We ran rVV10 on C8H32N4O16P4 (space group I-4, #82) (P = 4 GPa) and found that its CBM effective mass is 1.16 mₑ.